We ran TASK on an N vacancy near the interface of Si3N4 deposited on the polar faces of GaN (Si3N4/GaN interface 1, gallium-polar (0001) orientation of the GaN, 1.4 Å into the GaN) (remark: one site in one model; one charge is only metastable; the defect moves or rebonds away from this site; the same calculation in HSE06 missed its lab check) and found that its -1/-3 trap level above the GaN valence band edge is 3.53 eV.
We ran HISS on the Se-for-N substitution at a threefold N bonded to three Ga, close to the interface between SiO2 and the polar faces of GaN (SiO2/GaN interface 2, nitrogen-polar (000-1) orientation of the GaN, 1.1 Å into the GaN) (remark: one site in one model; its depth differs with its charge; the same calculation in HSE06 missed its lab check) and found that its +2/+1 trap level above the GaN valence band edge is 0.39 eV.
We ran HISS on V_Ga close to the coherent Al0.25Ga0.75N/GaN(0001) heterointerface, Al0.25Ga0.75N strained to GaN (Al0.25Ga0.75N side of interface 2, which is the N-polar (000-1) face of GaN, 1.0 Å in, 4 N nearest neighbours) (remark: one site in one model; a metastable level in HSE06; the defect moves or rebonds away from this site; a broken-symmetry spin state; the same calculation in HSE06 missed its lab check) and found that its +2/+1 trap level above the GaN valence band edge is 0.30 eV.
When interstitial O near the Al2SiO5/GaN(0001) interface (0.0 Å into the amorphous Al2SiO5 from interface 2, the N face, (000-1), of GaN against Al2SiO5, bonded to 1 Al + 3 Ga at charge +2, bonded to 1 Ga + 2 Si at charge -2) is calculated with TASK (remark: one site in one model; the same calculation in HSE06 missed its lab check), the 0/-2 trap level above the GaN valence band edge is 2.11 eV.
We ran r²SCAN on a Ga vacancy with added 3 H near the interface of Al2O3 on GaN(0001) (Al2O3/GaN interface 1, gallium-polar (0001) orientation of the GaN, 3.4 Å into the GaN) (remark: one site in one model; one charge is only metastable; the same calculation in HSE06 missed its lab check) and found that its +2/+1 trap level above the GaN valence band edge is -0.13 eV.